First-principles data

orthorhombic Ag2 Cu3 Sr1 [Imm2] by r2SCAN -> mean distance from Cu to its 6 nearest neighbours 2.657 Å